Calculated properties

We ran r2SCAN+rVV10 on monoclinic (P21/c) Hf0.5Zr0.5O2 with Y on 6.25% of the cation sites and compensating vacancies on 1.56% of the O sites (clamped to the polar phase's (001) plane at -2% biaxial strain, in its own lowest orientation, one quasi-random Hf15Zr15Y2O63 cell) and found that its Z*(Y), mean is 3.93 e, its Z*(Hf), mean is 5.15 e, its Z*(Zr), mean is 5.23 e and its Z*(O), mean is -2.60 e.